Calculated properties

Task: estimate the DFT (r2SCAN) result for a sheet of Ni2AsSe2.
Answer: E<sub>vac</sub> − E<sub>F</sub> 5.33 eV

Q: What does rev-vdW-DF2 give for a two-dimensional structure of zinc metastannate (2L, parallel, top-layer O over bottom-layer Zn) (remark: doubtful)?
A: The E<sub>vac</sub> − E<sub>F</sub> is 5.62 eV.

Task: estimate the r2SCAN+rVV10 result for a two-dimensional structure of cobalt(II) selenide (bilayer, parallel stacking, Se above a hollow site).
Answer: E<sub>vac</sub> − E<sub>F</sub> 4.51 eV

Q: What does r2SCAN+rVV10 give for a two-dimensional structure of Ni<sub>3</sub>GeTe<sub>2</sub> (2L, parallel, top-layer Te over bottom-layer Ge)?
A: The E<sub>vac</sub> − E<sub>F</sub> is 4.41 eV.

Q: What does r2SCAN+rVV10 give for a two-dimensional structure of Ni<sub>2</sub>SnTe<sub>2</sub> (bilayer, one layer rotated by 180°, Te directly above Ni)?
A: The E<sub>vac</sub> − E<sub>F</sub> is 5.06 eV.

Task: estimate the r2SCAN+rVV10 result for a sheet of Ni3GaTe2 (two layers, turned 180°, Te over Te).
Answer: E<sub>vac</sub> − E<sub>F</sub> 4.41 eV

Task: estimate the DFT (LDA) result for a two-dimensional structure of Mn<sub>2</sub>SSe<sub>2</sub> (2L, θ = 180°, Se atop Se).
Answer: E<sub>vac</sub> − E<sub>F</sub> 5.29 eV

Task: estimate the hybrid DFT (HSE06) result for a two-dimensional structure of MnSeTe (2L, θ = 180°, Se atop Se) (remark: doubtful).
Answer: E<sub>vac</sub> − E<sub>F</sub> 4.84 eV

Q: What does r2SCAN+rVV10 give for a sheet of PbZnSe2 (two layers, parallel, Se over Se) (remark: doubtful)?
A: The E<sub>vac</sub> − E<sub>F</sub> is 2.60 eV.

Q: What does DFT (LDA) give for a sheet of SnAsSe3?
A: The E<sub>vac</sub> − E<sub>F</sub> is 5.33 eV.

Q: What does DFT (LDA) give for a two-dimensional structure of InSb<sub>2</sub>Te<sub>4</sub> (bilayer, parallel stacking, Te over Te)?
A: The E<sub>vac</sub> − E<sub>F</sub> is 4.63 eV.

Task: estimate the DFT (LDA) result for a two-dimensional structure of nickel(II) telluride (bilayer, one layer rotated by 180°, Te directly above Ni).
Answer: E<sub>vac</sub> − E<sub>F</sub> 4.81 eV

Task: estimate the hybrid DFT (HSE06) result for a two-dimensional structure of SnZnS<sub>2</sub> (bilayer, 180° twist, S above a hollow site) (remark: doubtful).
Answer: E<sub>vac</sub> − E<sub>F</sub> 3.15 eV

Task: estimate the mTASK result for a two-dimensional structure of ordered GeSe<sub>0.5</sub>Te<sub>0.5</sub> (2L, parallel, top-layer Se over bottom-layer Ge) (remark: doubtful).
Answer: E<sub>vac</sub> − E<sub>F</sub> 2.68 eV

Task: estimate the LDA+U result for a two-dimensional structure of neptunyl fluoride (remark: doubtful).
Answer: E<sub>vac</sub> − E<sub>F</sub> 7.75 eV

Q: What does MS2 give for a two-dimensional structure of GeSb<sub>2</sub>Se<sub>4</sub> (bilayer, parallel stacking, Se over Se) (remark: doubtful: the k-mesh, or the interpolation on it, may be too coarse)?
A: The E<sub>vac</sub> − E<sub>F</sub> is 5.57 eV.

Q: What does DFT (LDA) give for a sheet of InSb2Se (two layers, parallel, Sb over In) (remark: doubtful)?
A: The E<sub>vac</sub> − E<sub>F</sub> is 5.36 eV.